Formula	Space group	System	Functional	Remark	Result
SnZrO3	R-3	at T = 300 K	r2SCAN+rVV10	-	median free path of the heat carriers 120 nm; median heat-carrier speed 3.1 km/s; median relaxation time of heat-carrying phonons 40 ps
Bi2SrBa2	Cmc21	-	HSE06 + SOC	-	intrinsic conductivity per unit relaxation time (σ/τ) at T = 600 K 0.00073 ×10¹⁸ per Ω m s; intrinsic conductivity per unit relaxation time (σ/τ) at T = 900 K 0.023 ×10¹⁸ per Ω m s
Au2BaGeS4	C2221	at T = 600 K	r2SCAN	-	lattice thermal conductivity (kL) 0.54 W m⁻¹ K⁻¹; κ_lat without phonon-isotope scattering 0.54 W m⁻¹ K⁻¹; κL at 100 nm grain size 0.47 W m⁻¹ K⁻¹; thermal diffusivity of the lattice 0.33 mm²/s; CV/V 1.62 MJ/(m³ K); anharmonic phonon line width in % of frequency (heat-capacity-weighted average) 7.0
Sn2OF2	C2/m	-	r2SCAN+rVV10	-	centroid of the Sn-projected phonon DOS 127 1/cm; centroid of the O-projected phonon DOS 410 1/cm; centroid of the F-projected phonon DOS 204 1/cm
rhenium ditelluride (ReTe2)	P-1	-	r2SCAN+rVV10 and r2SCAN	-	wavenumber ν̃ of the most intense IR line 181 1/cm; absolute infrared intensity of the most intense band 94.1 km/mol; total infrared intensity 235 km/mol; max. polar LO freq. 251 1/cm
SrGaAsO	P63mc	-	r2SCAN	-	refractive index for light polarized perpendicular to the c axis 2.853; nc 2.183
ZnCu2Sr2O2S2	I4/mmm	-	r2SCAN	-	√⟨u²⟩ per Cartesian component for Sr at 298 K 0.086 Å; √⟨u²⟩ per Cartesian component for Cu at 298 K 0.146 Å; √⟨u²⟩ per Cartesian component for Zn at 298 K 0.102 Å; √⟨u²⟩ per Cartesian component for O at 298 K 0.091 Å; √⟨u²⟩ per Cartesian component for S at 298 K 0.095 Å
CuPt-ordered Ga2AsP	-	-	r2SCAN	signs depend on the cell's orientation	linear electrooptic coefficient r33 (electronic only) -2.80 pm/V; linear electrooptic coefficient r22 (electronic only) 1.99 pm/V; linear electrooptic coefficient r13 (electronic only) 1.42 pm/V; linear electrooptic coefficient r51 (electronic only) 1.42 pm/V